{"formula": "Cu3Si", "sg": "I4/mmm, No. 139", "xc": "r2SCAN", "volume [Å³ per atom]": 11.6}
{"formula": "C14H15FN2O2S", "sg": "P-1, No. 2", "xc": "r2SCAN+rVV10", "volume [Å³ per atom]": 9.3}